Computed values

We ran r2SCAN+D3(BJ) on HfSnS4 (space group P3m1) (+0.75% biaxial strain in the (0001) plane) and found that its cell length a is 3.666 Å, its c-axis lattice parameter is 11.84 Å, its crystallographic density D_x is 5.127 g cm⁻³, its mean NN distance is 2.557 Å, its shortest S–neighbor distance in the first coordination shell is 2.544 Å and its longest S–X distance (X = first-shell neighbor) is 2.571 Å.
We ran r²SCAN on InAl2N3 (space group Imm2) (+1.2% biaxial strain in the (001) plane) and found that its cell length a is 3.250 Å, its cell length b is 9.832 Å, its c-axis lattice parameter is 4.515 Å, its crystallographic density D_x is 4.852 g cm⁻³, its mean NN distance is 1.934 Å and its shortest Al–neighbor distance in the first coordination shell is 1.889 Å.
When Hf2Mo (space group Cmcm) (+1% uniaxial strain along [010]) is calculated with r²SCAN, the cell length a is 3.370 Å, the cell length b is 14.36 Å, the c-axis lattice parameter is 4.913 Å, the crystallographic density D_x is 12.65 g cm⁻³, the mean NN distance is 2.734 Å and the shortest Mo–neighbor distance in the first coordination shell is 2.712 Å.
When trifluorosilane (space group Cmc2_1, no. 36) (3 GPa) is calculated with HSE06+D3, the cell length a is 5.441 Å, the cell length b is 5.623 Å, the c-axis lattice parameter is 7.804 Å, the crystallographic density D_x is 2.395 g cm⁻³, the mean NN distance is 1.525 Å and the shortest H–neighbor distance in the first coordination shell is 1.445 Å.
When Rb2ZrCl2I4 (space group C2/m, no. 12) (+0.5% equibiaxial strain in (001)) is calculated with HSE06, the cell length a is 13.26 Å, the cell length b is 8.315 Å, the c-axis lattice parameter is 6.726 Å, the crystallographic density D_x is 3.823 g cm⁻³, the mean NN distance is 2.879 Å and the shortest Zr–neighbor distance in the first coordination shell is 2.435 Å.
When CoNi3 (space group R-3m) (+2.4% biaxial strain in the (0001) plane) is calculated with r²SCAN, the cell length a is 2.512 Å, the c-axis lattice parameter is 23.96 Å, the crystallographic density D_x is 8.941 g cm⁻³, the mean NN distance is 2.466 Å, the shortest Co–neighbor distance in the first coordination shell is 2.464 Å and the longest Co–X distance (X = first-shell neighbor) is 2.512 Å.
We ran r²SCAN on copper thiophosphate (space group P-43m, no. 215) and found that its cell length a is 5.159 Å, its crystallographic density D_x is 4.231 g cm⁻³ and its mean NN distance is 2.171 Å.
When YAgCuIn (space group Imm2) is calculated with r²SCAN, the cell length a is 4.798 Å, the cell length b is 4.802 Å, the c-axis lattice parameter is 6.792 Å, the crystallographic density D_x is 7.962 g cm⁻³, the mean NN distance is 2.939 Å and the avg. distance from Ag to its 8 NNs is 2.940 Å.
Experimentally, unstrained ZnS (12R, R3m) has a = 3.82, c = 37.44 Å (hexagonal axes). Experimentally, unstrained ZnS (phase not stated) has a density of 4.11 g/cm³. We ran HSE06 on zinc sulfide (space group R3m, no. 160) (+3% equibiaxial strain in (0001)) and found that its cell length a is 3.950 Å, its c-axis lattice parameter is 36.97 Å, its crystallographic density D_x is 3.887 g cm⁻³, its mean NN distance is 2.358 Å, its shortest S–neighbor distance in the first coordination shell is 2.356 Å and its longest S–X distance (X = first-shell neighbor) is 2.394 Å.
Experiment gives Mg3BN3 (tetragonal, high-pressure phase) a density of 2.75 g/cm³. When Mg3BN3 (space group P4/mmm) (-0.8% biaxial strain in the (001) plane) is calculated with r²SCAN, the cell length a is 3.052 Å, the c-axis lattice parameter is 7.870 Å, the crystallographic density D_x is 2.848 g cm⁻³, the mean NN distance is 1.749 Å, the shortest Mg–neighbor distance in the first coordination shell is 2.022 Å and the longest Mg–X distance (X = first-shell neighbor) is 2.233 Å.
When CsKSb2SSe3 (space group P1, no. 1) (-2.25% equibiaxial strain in (001)) is calculated with r²SCAN, the cell length a is 6.769 Å, the cell length b is 6.810 Å, the c-axis lattice parameter is 7.148 Å, the crystallographic density D_x is 3.982 g cm⁻³, the mean NN distance is 2.742 Å and the shortest Cs–neighbor distance in the first coordination shell is 3.464 Å.
We ran r²SCAN on GaAl2BP4 (space group P3m1) and found that its cell length a is 3.699 Å, its c-axis lattice parameter is 12.35 Å, its crystallographic density D_x is 2.932 g cm⁻³ and its mean NN distance is 2.219 Å.